First-principles data

Ni4Ta2O9 (space group P-3c1)
functional: r²SCAN+U
total magnetic moment per atom: 0.0 μB/atom